Simulation summary

- the gas-phase dissociation SbOCl⁻ → SbCl⁻ + O: ωB97M-V//ωB97X-D3(BJ) (remark: not checked against measurements) ΔE of dissociation at 0 K 4.75 eV